Computed values

Formula  Space group  System  Method  Density of states N(E) averaged over approximately E$_{F}$ ± 0.4 eV [states/eV per atom]
vanadium disilicide (VSi$_{2}$)  P3$_{2}$12  Si-site Co, sublattice concentration 1/18  PBEsol  0.565
Pd2NiGe4  C2/m  -  HSE12s  0.320